DFT results

With vdW-DF2, we obtain for HBr on clean β-Mo$_{2}$N(001) (associative (non-dissociative) adsorption at 0.69 nm⁻²) (remark: the surface is metastable, as it has a lower form; at best metastable, as a reacted form is lower in r2SCAN+rVV10) a shortest bond from adsorbate Br to surface Mo of 2.92 Å.
With rev-vdW-DF2, we obtain for atomic Br adsorbed on Mo(110) precovered with 6.2 I per nm² (1.12 nm² cell) a shortest Br–Mo bond length between adsorbate and surface of 2.59 Å.
Calculations on CH$_{3}$Br/Mo$_{3}$Si(110) (Si-terminated) with rev-vdW-DF2 yield a shortest Br–Mo bond length between adsorbate and surface of 2.77 Å, a d_C–H of the adsorbed species of 1.09 Å and a d_C–Br of the adsorbed species of 1.98 Å.